crystal  symmetry  case  functional  remark  result
C_i near the SiO2/4H-SiC(11-20) interface  -  1.3 Å into the amorphous SiO2 from interface 2, bonded to 1 C + 1 H + 1 O + 1 Si at charge +2, bonded to 1 O + 2 Si at charge -2  DFT-r2SCAN  one site in one model; a metastable level in HSE06; the defect moves or rebonds away from this site; the same calculation in HSE06 missed its lab check  E(+2/+1) − EV in terms of the 4H-SiC valence band edge 0.74 eV
gas-phase dissociation ScEt3 → ScEt2 + C2H5  -  -  CCSD(T)//ωB97X-D3(BJ)  not checked against measurements  dissociation energy at 0 K 3.07 eV
Ag adatom on adsorbate-free, siloxane-terminated α-quartz SiO2(0001), single-adatom limit  -  -  rev-vdW-DF2  the same calculation in r2SCAN+rVV10 missed its lab check on metal adatoms  adatom adsorption energy, E_ads = E(slab+atom) − E(slab) − E(atom) -0.139 eV
interstitial F in amorphous In-Ga-Zn-O with an In:Ga:Zn atomic ratio of 3:1:2  -  site average  HISS  a learned potential made the glass; not checked against measurements; a lower hop is often missed; one hop doesn't show how mobile it is  minimum single-hop activation energy for F migration, q = -1 1.07 eV
tetragonal GeO2  -  F_O–As_Ge complex, charge +1, spin 1/2, about Cs symmetry, nucleus: O with 2 Ge at 1.86 to 1.94 Å and 1 As at 1.94 Å, 1.94 Å from the atom with the most spin  r2SCAN on HSE06 geometries  this charge is never the stable one  oxygen-17 quadrupole coupling constant (QCC) 8.89 MHz; Voronoi spin population of the atom 0.124 electrons
protonolysis reaction Ga(C2H5)2(OH)(g) + H2O(g) → Ga(C2H5)(OH)2(g) + C2H6(g)  -  -  transition-state theory with Eckart tunneling on PBE0-D3(BJ)//ωB97X-D3(BJ)  the same calculation in ωB97M-V missed its lab check on rates  log10 of the high-pressure-limit rate constant (cm³ molecule⁻¹ s⁻¹) at 100 °C -19.9; log10 of the high-pressure-limit rate constant (cm³ molecule⁻¹ s⁻¹) at 200 °C -18.6; log10 of the high-pressure-limit rate constant (cm³ molecule⁻¹ s⁻¹) at 300 °C -17.7; log10 of the high-pressure-limit rate constant (cm³ molecule⁻¹ s⁻¹) at 400 °C -17.0
(001)-oriented polar orthorhombic Hf0.5Zr0.5O2 (space group Pca2_1) between short-circuited titanium-terminated TiC(111) electrodes  -  8 cation monolayers, chemically ordered, rocksalt TiC epitaxially strained to the ferroelectric, atomically sharp interfaces, monodomain, P referenced to the Fm-3m fluorite phase  LDA on r2SCAN+rVV10 geometries  the same calculation in r2SCAN+rVV10 missed its lab check; includes any change in the interface's bonding  Φn(P away from electrode) − Φn(P toward electrode) 0.39 eV
CoSi2  Fm-3m  vanadium impurity atoms dissolved, element-rich limits at μi = μi(pure element) or where a vacancy formation energy reaches zero, other compounds neglected  DFT-r2SCAN  not checked against measurements  equilibrium activation energy for diffusion by the interstitial mechanism, relative to its most stable site (Co-rich limit) 3.34 eV; equilibrium activation energy for diffusion by the interstitial mechanism, relative to its most stable site (Si-rich limit) 3.34 eV
ferroelectric orthorhombic HfO2  -  Zr_Hf, charge -1, spin 1/2, about C1 symmetry, nucleus: Hf with 7 O at 2.05 to 2.23 Å, 3.39 Å from the atom with the most spin  r2SCAN on HSE06 geometries  hardly checked against measurements for such a metal; the electron may be partly the host's own; the isotropic part lacks core polarization  isotropic hyperfine coupling constant of ¹⁷⁷Hf -8.76 MHz; dipolar ¹⁷⁷Hf hyperfine coupling constant T (A∥ = a_iso + 2T) 0.81 MHz
CaF2  Fm-3m  interstitial Cl, in the lowest form on its migration path  DFT-r2SCAN  not checked against measurements  lowest principal value of the defect elastic dipole, q = +1, Fermi energy at the valence-band maximum (expansion positive) 8.1 eV; intermediate principal double-force moment of the defect (elastic dipole, positive = expansive), charge +1, Fermi level at the top of the valence band 17.3 eV; elastic dipole tensor, max. principal value (q = +1, EF at VBM, > 0 for expansion) 19.9 eV
amorphous Ga-Zn-O with Ga:Zn = 5:1  -  O atom (bonded to 3 Ga and 1 Zn; 3.72 Å from the defect) at an O vacancy (charge +2; the missing O was bonded to 3 Ga; nearest metals Ga at 1.7 Å, Ga at 2.4 Å, Ga at 2.7 Å, Ga at 2.9 Å and Ga at 3.2 Å)  DFT-r2SCAN  such values missed their lab check; a learned potential made the glass  ¹⁷O C_Q 2.72 MHz; asymmetry ηQ of the quadrupole coupling tensor 0.47
solid Li(hmds)(C5H13NO) (C5H13NO has SMILES COCCN(C)C)  -  molecular crystal, P21/c, Z = 4 (primitive cell), ordered model of the disordered structure  r2SCAN-D4//rev-vdW-DF2  the same calculation in rev-vdW-DF2 missed its lab check on differences between like compounds  sublimation energy excluding zero-point and thermal contributions 104.6 kJ/mol; enthalpy of sublimation at 298 K, estimated as the static sublimation energy minus 2RT 99.7 kJ/mol; D4 dispersion contribution to the static sublimation energy 60.9 kJ/mol
C  Fd-3m  W on C's site, net spin 0 μB at charge +2 and 1 μB at charge +1  DFT-r2SCAN  one charge would lose its carrier to a band; such barriers missed their lab check, and real ones can be far lower  height of the crossing point above the initial-state minimum in the configuration coordinate diagram, hole capture at q = +1 0.47 eV; hole capture barrier from Marcus theory (initial charge state +1) 0.22 eV
the aqueous oxidation of the Ge-H bond of Ge(SiH3)(OH)2-H (a cluster model of SiGe) by H2O2  -  3 further explicit waters, etchant at 1 mol/L, multistep oxidation  ωB97M-V/C-PCM//B3LYP-D4  this method missed its lab check; the change with temperature is unreliable; ωB97M-V's barriers for Ge and SiGe are far above those from measured etch rates  log10 of the Eyring rate constant per bond (s⁻¹) at 80 °C and 1 M etchant -10.5
hydrolysis of Si(OH)3–OSi(OH)F2 (a cluster mimicking SiO2) at the Si–O bond promoted by H3PO4(aq)  -  with 3 extra explicit water molecules and 1 M etchant, via an associative route  ωB97M-V/C-PCM//B3LYP-D4  this method missed its lab check  relative Gibbs energy of TS2 (hydrogen transfer, 25 °C, separated reactants as zero) 74.8 kJ/mol; ΔG of the second intermediate vs. separated reactants (adduct, 25 °C) 68.3 kJ/mol
amorphous Ga-Zn oxide (Ga:Zn = 1:2)  -  O atom (of a hydroxyl; neighbours Zn at 2.01 Å (which has 4 O), Zn at 2.04 Å (4 O), Zn at 2.05 Å (4 O); H at 0.969 Å; 0.97 Å from the defect) at interstitial H (charge +1; as a hydroxyl; nearest metals Zn at 2.4 Å, Zn at 2.5 Å, Zn at 2.6 Å, Zn at 3.2 Å and Zn at 3.2 Å), 1 eV broadening, energy scale calibrated to ZnO's measured peak  LAK with a full core hole on r2SCAN geometries  not checked against measurements; a learned potential made the glass  O K-edge absorption cross section at the 1st of 2 peaks 1.36 Mb; absolute height of the 2nd of 2 peaks in the oxygen K-edge absorption spectrum 0.54 Mb
clean rutile TiO2(110)  -  C atom (in C5H7O2; bonded to 3 H and C; one of 2 alike) of reacted acetylacetone (enol) (split into C5H7O2 (on Ti) and H (on O)), coverage 0.87 × 10¹⁴ cm⁻²  r2SCAN+rVV10  other products may be lower  C-H bond distance 1.09 Å; d(C–C) 1.49 Å; height above the topmost non-hydrogen atom of the adsorbate-free surface 2.4 Å
amorphous InGaZnO_x (In/Ga/Zn molar ratio 1/1/2)  -  O atom (bonded to 1 In, 1 Ga and 2 Zn at 1.89 to 2.23 Å), sample 8, generated by quenching, no defect introduced  r2SCAN with semicore states  such values missed their lab check; a learned potential made the glass  ¹⁷O C_Q -1.70 MHz
HfZrO4  Pc  C on O's site, on the O site with 2 Hf + 2 Zr neighbours at a mean 2.19 Å, net spin 0 μB at charge +2 and 1 μB at charge +1, in a metastable form at charge +2  HISS  one charge is never the lowest (negative U); the host also self-traps holes; such barriers missed their lab check, and real ones can be far lower  height of the crossing point above the initial-state minimum in the configuration coordinate diagram, hole capture at q = +1 0.68 eV; hole capture barrier from Marcus theory (initial charge state +1) 0.55 eV
bare α-Al2O3(0001)  -  one impact of a neutral 25 eV Ar atom, incident along the normal, on a line that passes 0.74 Å from O 0.1 Å below the top and 1.36 Å from Al at the top, slab at 0 K, depths below the host's highest atom, negative above it  r2SCAN molecular dynamics  one trajectory, not a mean  projectile depth at 72 fs -1.00 Å; projectile depth at 90.6 fs -1.59 Å; projectile depth at 109.1 fs -2.22 Å; projectile depth at 126.5 fs -2.85 Å; projectile depth at 142.9 fs -3.44 Å
diamond cubic Si  Fd-3m  S on Si's site next to interstitial O, net spin 0 μB at charge +2 and 1 μB at charge +1  DFT-r2SCAN  such values missed their lab check  PL band width W(0 K) for electron capture by the +2 state 0.04 eV
Ru  P63/mmc  S hopping between interstitial positions  PBEsol on rescaled r2SCAN geometries  not checked against measurements; the small cell strains the interstitial, raising its energy; the small cell strains the saddle, raising its energy  migration energy Em within the (001) plane excluding ZPE 0.97 eV; migration energy Em within the (001) plane including r2SCAN ZPE 0.96 eV
surface decomposition of MoBr4* to MoBr3* + Br* on the Si termination of Mo5Si3(110)  -  -  RPBE//rev-vdW-DF2  it probably has a faster way to split; no saddle was found on the path  barrier along the proposed path, relative to the adsorbed reactant 0.69 eV; highest energy on the proposed pathway, relative to the vapour-phase reactant -0.75 eV
amorphous Ga-Zn-O with Ga:Zn = 2:1  -  Ga atom (bonded to 4 O; 3.27 Å from the defect) at interstitial H (charge -1; as H on metal; nearest metals Ga at 1.6 Å, Zn at 2.5 Å, Zn at 3.0 Å, Zn at 3.1 Å and Zn at 3.2 Å)  HSE06 on r2SCAN geometries  such values missed their lab check; a learned potential made the glass; usually not the lowest form at this charge  ⁷¹Ga C_Q 11.1 MHz
polar Pca2₁ phase of ZrO2 with 12.5 cat.% Al and compensating vacancies on 3.12% of O sites  -  film orientation (111), biaxial strain +2%, one Zr28Al4O62 SQS, switching path: uniform, via Pbcm, oxygen through the cation planes  r2SCAN+rVV10  this method missed its lab check; the polar phase is strongly distorted; real films switch at far lower fields  intrinsic Ec from the steepest slope of the path (forward) 17.2 MV/cm; backward-switching intrinsic Ec, from the steepest gradient of the energy–polarization path 12.2 MV/cm
In adatom on W(100)  -  -  transition-state theory on PBEsol with r2SCAN+rVV10's prefactor  the same calculation in r2SCAN+rVV10 missed its lab check on barriers  adatom hop rate per path along the easy diffusion direction at 25 °C 0.045 s⁻¹; adatom hop rate per path along the easy diffusion direction at 100 °C 28 s⁻¹; adatom hop rate per path along the easy diffusion direction at 250 °C 44000 s⁻¹; adatom hop rate per path along the easy diffusion direction at 400 °C 2.6e+06 s⁻¹
clean C54-TiSi2(001) slab  -  surface Si atom (bonded to Si and 4 Ti, and to Ti of the adsorbate; level with the adsorbate-free surface's top heavy atom; one of 2 alike) beside intact adsorbed TiI4, coverage 0.64 × 10¹⁴ cm⁻²  RPBE ΔSCF on r2SCAN+rVV10 geometries  its lab check passed, but had no case like this; the thin slab distorts; the surface is metastable, as it has a lower form; partly dissociated, with a bond stretched by over 18%  Si 2p3/2 core-level binding energy relative to EF (calibrated against one experimental peak) 99.15 eV; EB(Si 2p3/2) − EB(substrate Si 2p3/2) 0.07 eV
amorphous InGaZnO_x (In/Ga/Zn molar ratio 1/3/6)  -  Ga atom (bonded to 4 O; 3.59 Å from the defect) at interstitial H (charge -1; as H on metal; nearest metals Zn at 1.7 Å, Zn at 1.7 Å, Ga at 2.9 Å, Zn at 3.1 Å and Ga at 3.4 Å)  LAK on r2SCAN geometries  such values missed their lab check; a learned potential made the glass; usually not the lowest form at this charge  ⁷¹Ga C_Q 13.7 MHz
a Si vacancy with added 2 H near the interface of pseudomorphic Si0.75Ge0.25 on Si(001)  -  3.4 Å into the Si from interface 1  DFT-HSE06  one site in one model  net spin polarization N↑ − N↓ in charge state -2 0.00 μB
fluorinated (110) surface of rutile SnO2 bearing 9.3 F atoms per nm²  -  ligand transfer F* + AlCl2(CH3) → Cl* + AlFCl(CH3), which hands Cl to a top Sn atom (originally bonded to 5 O and 1 F), 1.29 nm² slab cell  ωB97M-V//r2SCAN+rVV10  not checked against measurements; sensitive to the slab's thickness  reaction energy from the separated reactants to the separated products, in the surface's lowest form found -0.53 eV
protonolysis reaction TaCl5(g) + HBr(g) → TaBrCl4(g) + HCl(g)  -  -  transition-state theory with Eckart tunneling on PBE0-D3(BJ)//ωB97X-D3(BJ)  the same calculation in ωB97M-V missed its lab check on rates  log10 of the high-pressure-limit rate constant (cm³ molecule⁻¹ s⁻¹) at 100 °C -14.5; log10 of the high-pressure-limit rate constant (cm³ molecule⁻¹ s⁻¹) at 200 °C -14.2; log10 of the high-pressure-limit rate constant (cm³ molecule⁻¹ s⁻¹) at 300 °C -14.0; log10 of the high-pressure-limit rate constant (cm³ molecule⁻¹ s⁻¹) at 400 °C -13.8
bare AlN(10-10) surface  -  N atom (bonded to 2 C and Hf, and to Al of the surface; one of 2 alike) of adsorbed HfCp(NMe2)3 (with a ligand detached from its metal), coverage 0.59 × 10¹⁴ cm⁻²  HSE06 ΔSCF on r2SCAN+rVV10 geometries  not checked against measurements; partly dissociated, with a bond stretched by over 18%; at best metastable, as a reacted form is lower  nitrogen 1s core-electron binding-energy shift relative to N bonded to 2 C and Hf in gaseous HfCp(NMe2)3, averaged over 3 such atoms 0.92 eV